Calculated properties

r2SCAN meta-GGA predicts that Ru5Pt3 in P-6m2 has a resistivity at 300 K of 16.0 μΩ cm. DFT (PBEsol) predicts that ordered Mg0.5Cd0.5Cu in Fm-3m, no. 225 has a resistivity at 300 K of 4.6 μΩ cm. r2SCAN meta-GGA predicts that LiY4Zn2Al in R-3m, no. 166 has a resistivity at 300 K of 84.4 μΩ cm. r2SCAN meta-GGA gives Ti6BSi2 in P-62m a resistivity at 300 K of 27.3 μΩ cm. DFT (PBEsol) predicts that Si3C in P3m1, no. 156 has a resistivity at 300 K of 41.2 μΩ cm. r2SCAN meta-GGA gives LaTaSi in P4/nmm, no. 129 a resistivity at 300 K of 42.6 μΩ cm. DFT (PBEsol) gives NiSi in Pmmn, no. 59 a resistivity at 300 K of 10.2 μΩ cm. Experiment gives NiSi (Pnma) a resistivity of 10.5 μΩ cm (298 K). DFT (PBEsol) gives Ta2Nb2C3 in R3m, no. 160 a resistivity at 300 K of 68.7 μΩ cm. r2SCAN meta-GGA gives HfTiSi in P4/nmm, no. 129 a resistivity at 300 K of 34.0 μΩ cm. DFT (PBEsol) predicts that Y3IrNi2Al3 in P-62m, no. 189 (on the lattice of Y3IrPd2Al3) has a resistivity at 300 K of 58.5 μΩ cm. r2SCAN meta-GGA predicts that Rh5Sn in R32, no. 155 has a resistivity at 300 K of 73.1 μΩ cm. DFT (PBEsol) predicts that Sc4P3Se in Pm-3m, no. 221 has a resistivity at 300 K of 15.0 μΩ cm. DFT (PBEsol) gives AgZrZnSn in Pmmm, no. 47 (on the lattice of MgZrZnSn) a resistivity at 300 K of 17.5 μΩ cm. DFT (PBEsol) predicts that TiAuZn2 in F-43m, no. 216 (on the lattice of TiPdZn2) has a resistivity at 300 K of 32.1 μΩ cm. r2SCAN meta-GGA predicts that TiTa2B4 in Immm, no. 71 has a resistivity at 300 K of 9.4 μΩ cm. DFT (PBEsol) gives Ir7Cu in Fm-3m a resistivity at 300 K of 14.2 μΩ cm. r2SCAN meta-GGA predicts that Sc4CSeS2 in P2/m, no. 10 has a resistivity at 300 K of 35.0 μΩ cm. DFT (PBEsol) predicts that La2PdPt in Amm2, no. 38 has a resistivity at 300 K of 18.9 μΩ cm. DFT (PBEsol) gives Nb4SiC2P in P-6m2 a resistivity at 300 K of 22.0 μΩ cm. r2SCAN meta-GGA gives Ti4AuSiN2 in P-6m2, no. 187 a resistivity at 300 K of 33.6 μΩ cm. DFT (PBEsol) predicts that TiV2Cu in F-43m, no. 216 has a resistivity at 300 K of 31.4 μΩ cm. DFT (PBEsol) predicts that Ti3Mo2Ni in P4/mmm, no. 123 has a resistivity at 300 K of 29.6 μΩ cm. r2SCAN meta-GGA predicts that SrMg2Y in Fm-3m, no. 225 has a resistivity at 300 K of 29.1 μΩ cm. r2SCAN meta-GGA gives WVN in P2/m, no. 10 a resistivity at 300 K of 56.5 μΩ cm. DFT (PBEsol) predicts that TiV6Ga in Amm2 has a resistivity at 300 K of 63.7 μΩ cm. DFT (PBEsol) gives Mo3TiC2Sn2 in P3m1, no. 156 a resistivity at 300 K of 30.9 μΩ cm. DFT (PBEsol) gives LaAuZn2Si in Imm2, no. 44 a resistivity at 300 K of 19.6 μΩ cm. DFT (PBEsol) gives W2Ti2Si3Ge in Pm a resistivity at 300 K of 18.4 μΩ cm. DFT (PBEsol) gives CuAl in P42/mmc, no. 131 a resistivity at 300 K of 6.7 μΩ cm. As measured, CuAl (body-centered orthorhombic) has a resistivity of 11.4 μΩ cm. DFT (PBEsol) predicts that SrMgAgZn in R3m has a resistivity at 300 K of 13.0 μΩ cm. DFT (PBEsol) predicts that Ba2Al3Sn in Pmm2, no. 25 has a resistivity at 300 K of 119.5 μΩ cm. r2SCAN meta-GGA predicts that Mg2HfRh4In in P4/mmm has a resistivity at 300 K of 5.5 μΩ cm.